Q: What does PBEsol+SOC give for trigonal Ag2SrBaP2 (P-3m1) ((0001) in-plane biaxial strain of -1.2%) (remark: without LO-TO splitting)?
A: The highest phonon wavenumber at q = 0 (without LO–TO splitting) is 257 cm^-1.

Q: What does PET-MAD-S 1.6 (machine-learned potential) give for orthorhombic CuScBaSe3 (Cmcm) (remark: without LO-TO splitting)?
A: The highest phonon wavenumber at q = 0 (without LO–TO splitting) is 256 cm^-1.